First-principles data

When Y3Au2Ga (P4/mmm) is calculated with hybrid DFT (HSE06), the calculated band gap is 0.00 eV.

When Y6Pd2LiHg3 (I4mm) is calculated with MACE-MPA-0 (machine-learned potential), the V/N is 24.3 Å3/atom.